First-principles data

We ran DD-r2SCAN on Al_Ga–V_Ga in ZnGaInO4 in P2/m (cation-ordered cell, M = 0 μB at charge -1, M = 1 μB at charge -2, metastable structure in charge state -1) (remark: one charge is never the lowest (negative U); a lower electronic state was found) and found that its ΔQ in the one-dimensional configuration coordinate diagram (-1/-2) is 1.86 amu^½ Å and its largest shift in atomic position between the relaxed -1 and -2 charge states is 0.11 Å.